La3Al2O7 (I4/mmm), Sn substituting for Al, 1 in 8 | SevenNet-0 (machine-learned potential) | substitution energy E_sub 6.8 eV
RbInAs (No. 12), substitutional Si on the In site, 1/12 substitution | SCAN+rVV10 (remark: doubtful: it includes the strain energy of another functional's geometry) | substitution energy E_sub 1.3 eV
orthorhombic Ba2SiO4 (No. 62), substitutional Lu on the Ba site (7-fold site), 1/8 substitution | r2SCAN+rVV10 | substitution energy E_sub 2.1 eV
TiRhAs (No. 157), substitutional Mn on the Ti site, 1/9 substitution | r2SCAN | substitution energy E_sub 1.4 eV
Li3NbO4 (I-43m), Ga substituting for Nb, 1 in 4 | SevenNet-l3i5 (machine-learned potential) | substitution energy E_sub 6.9 eV
Na4AgCl5 (No. 12), substitutional Te on the Cl site (site 2 of 3), 1/15 substitution | r2SCAN | substitution energy E_sub 4.0 eV
tetragonal Fe2B, substitutional Al on the B site, 1/8 substitution | mBEEF (remark: doubtful: it includes the strain energy of another functional's geometry) | substitution energy E_sub 1.6 eV
Hf4NiSi (No. 124), substitutional Cu on the Ni site, 1/4 substitution | HSE06 (remark: doubtful: it includes the strain energy of another functional's geometry) | substitution energy E_sub 0.9 eV